1. clean InN (112̄0) facet, reaction Al(CH3)3(g) → Al(CH3)2* + CH3* (dissociative adsorption; Al(CH3)2 goes to the N atom and CH3 to the In atom) at two bonded surface atoms (bare In and bare N), 1.40 nm² surface cell: r²SCAN+rVV10 (remark: the saddle covers only part of the step; the saddle may be that of another motion) transition-state Bader charge of the reacting N atom -1.75 e, transition-state Bader charge of the reacting In atom 1.51 e, transition-state Bader charge of the reacting Al atom 2.42 e, transition-state Bader charge of the reacting C atom -0.73 e